rev-vdW-DF2 gives NH3 adsorbed on the clean TaC(100) surface (undissociated, 0.78 molecules/nm²) a closest bonding distance of adsorbate N to surface Ta of 2.34 angstrom.

rev-vdW-DF2 gives trisilylamine adsorbed on bare cubic TaN(100), distorted (undissociated, 0.65 molecules/nm²) (remark: the thin slab distorts; the surface is metastable, as it has a lower form; at best metastable, as a reacted form is lower in r2SCAN+rVV10; a bond of the surface opens) a closest bonding distance of adsorbate N to surface Ta of 2.31 angstrom.

rev-vdW-DF2 gives atomic N adsorbed on bare Ta(110) (coverage 0.81 per nm²) a closest bonding distance of adsorbate N to surface Ta of 2.02 angstrom.